spinel CuTi₂S₄, -1% biaxial strain in the (001) plane / DFT (PBE) (remark: doubtful) / density of states within about 0.4 eV of the Fermi level: 0.475 states/eV per atom
AuInTe₂ in P6̄m2 / r2SCAN+rVV10 / density of states within about 0.4 eV of the Fermi level: 0.462 states/eV per atom
Ti8CN3 in C222, +3% biaxial strain in the (001) plane / DFT (PBEsol) / density of states within about 0.4 eV of the Fermi level: 0.520 states/eV per atom / energy relative to the unstrained cell: 19.86 meV/atom / mean in-plane stress, positive in tension: 8.363 GPa
W₆C₅ in C2/m / DFT-LDA / density of states within about 0.4 eV of the Fermi level: 0.339 states/eV per atom
WMo₂ReS₈ in Cm / r2SCAN+D3(BJ) / density of states within about 0.4 eV of the Fermi level: 0.228 states/eV per atom
RhPtCu₃Al₁₀ in Pm / r2SCAN meta-GGA / density of states within about 0.4 eV of the Fermi level: 0.300 states/eV per atom
Nb₂RuIrO₈ in Cmmm, -3% uniaxial strain along [010] / DFT (PBE) / density of states within about 0.4 eV of the Fermi level: 0.470 states/eV per atom / spin polarisation near the Fermi level: -18.94 % / largest spin moment on one atom: 0.486 μB / energy relative to the unstrained cell: 12.80 meV/atom / uniaxial stress, positive in tension: -11.95 GPa
PtIrSi₂ in Pm / r2SCAN meta-GGA / density of states within about 0.4 eV of the Fermi level: 0.148 states/eV per atom
Ta₄WN₄Cl₄ in P3m1 / vdW-DF-cx / density of states within about 0.4 eV of the Fermi level: 0.512 states/eV per atom
Na₂Hf₃Cl₈ in R3̄m / DFT (PBE) / density of states within about 0.4 eV of the Fermi level: 0.354 states/eV per atom
titanium aluminium carbide 312 (Ti₃AlC₂) in P6₃/mmc / DFT (PBEsol) / density of states within about 0.4 eV of the Fermi level: 0.321 states/eV per atom
one-dimensional long-period superstructure PdCu3 in P4/mmm, +3.6% shear strain between [001] and [100] / DFT (PBEsol) / density of states within about 0.4 eV of the Fermi level: 0.303 states/eV per atom / energy relative to the unstrained cell: 4.760 meV/atom / shear stress: 3.447 GPa
Sc₂TeSe in P3m1 / PBE+D3(BJ) / density of states within about 0.4 eV of the Fermi level: 0.593 states/eV per atom / shear modulus (Hill average): 29.06 GPa / Young's modulus (Hill average): 73.13 GPa / elastic constant C11: 98.46 GPa / elastic constant C12: 22.65 GPa / elastic constant C13: 32.96 GPa
SrLa2Cu2O6 in I4/mmm / PBE+D3 / density of states within about 0.4 eV of the Fermi level: 0.173 states/eV per atom
Ge₅Si₆C₅ in Cm, at 12 GPa / r2SCAN meta-GGA / density of states within about 0.4 eV of the Fermi level: 0.181 states/eV per atom
Ta₅As₆ in P6₃/mcm / DFT (PBE) / density of states within about 0.4 eV of the Fermi level: 0.465 states/eV per atom
Ti₆Ni₁₆Ge₇ in Fm3̄m, +2.4% biaxial strain in the (110) plane / DFT (PBEsol) / density of states within about 0.4 eV of the Fermi level: 0.730 states/eV per atom / energy relative to the unstrained cell: 13.81 meV/atom / mean in-plane stress, positive in tension: 7.101 GPa
Mo3VS8 in P-6m2 / DFT (PBEsol) / density of states within about 0.4 eV of the Fermi level: 0.168 states/eV per atom / spin polarisation near the Fermi level: -17.63 % / largest spin moment on one atom: 0.685 μB
HfZr2TiN4 in C2 / DFT (PBE) / density of states within about 0.4 eV of the Fermi level: 0.322 states/eV per atom / energy relative to the Pmm2 order with 62% unlike pairs: -7.235 meV/atom
Ru₂Rh₃CoAl₆ in Pmmm, -3% uniaxial strain along [001], other dimensions held / DFT (PBE) / density of states within about 0.4 eV of the Fermi level: 0.321 states/eV per atom / energy relative to the unstrained cell: 13.77 meV/atom / uniaxial stress, positive in tension: -11.47 GPa
Sr2HfRuO6 in P4/mbm, +2% biaxial strain in the (001) plane, other dimensions held / r2SCAN meta-GGA / density of states within about 0.4 eV of the Fermi level: 0.417 states/eV per atom / energy relative to the unstrained cell: 11.90 meV/atom / mean in-plane stress, positive in tension: 7.296 GPa
Au4In7Sb in Amm2, at 4 GPa / DFT-LDA / density of states within about 0.4 eV of the Fermi level: 0.303 states/eV per atom
Ta₃AlC₂ MAX phase, +2% biaxial strain in the (0001) plane / WC / density of states within about 0.4 eV of the Fermi level: 0.268 states/eV per atom
HfNb₃O₈ in Immm / DFT (PBEsol) / density of states within about 0.4 eV of the Fermi level: 0.530 states/eV per atom
Pt₄Pd₃NiSi₈ in Pm, +2% biaxial strain in the (001) plane / r2SCAN meta-GGA / density of states within about 0.4 eV of the Fermi level: 0.271 states/eV per atom / mean in-plane stress, positive in tension: 5.545 GPa
W₂SnReS₈ in P3m1 / rVV10 / density of states within about 0.4 eV of the Fermi level: 0.276 states/eV per atom
CuHgS₂ in P6̄m2 / DFT-LDA / density of states within about 0.4 eV of the Fermi level: 0.285 states/eV per atom
NbRuN2 in P-6, at 1.5 GPa / DFT (PBEsol) / density of states within about 0.4 eV of the Fermi level: 0.627 states/eV per atom
Mo₄Se₃Te₅ in Pm, at 2 GPa / DFT-LDA (remark: doubtful: the average over energy may be far from the value at the Fermi level itself, and can even change the other way) / density of states within about 0.4 eV of the Fermi level: 0.345 states/eV per atom
Zr₂Fe₃Ge in P6₃/mmc / LAK / density of states within about 0.4 eV of the Fermi level: 0.479 states/eV per atom / spin polarisation near the Fermi level: -6.38 % / largest spin moment on one atom: 2.496 μB
ZrNbF₆ in I4/mmm, on the lattice of ZrVF6 / DFT (PBEsol) (remark: doubtful) / density of states within about 0.4 eV of the Fermi level: 0.733 states/eV per atom
MoTi₂C₂Si in P6̄m2 / DFT (PBE) (remark: doubtful: the average over energy may be far from the value at the Fermi level itself, and can even change the other way) / density of states within about 0.4 eV of the Fermi level: 0.432 states/eV per atom